Simulation summary

| Compound | Case | Functional | Length of the new Hf-N bond in the product [Å] |
|---|---|---|---|
| β-Si$_{3}$N$_{4}$(0001) with 6.0 surface NH$_{2}$ and 6.0 surface NH species per square nanometre | reaction N-H* + HfI4 → N-HfI3* + HI (first ligand exchange), surface supercell of 1.50 nm² | r2SCAN+rVV10 | 2.04 |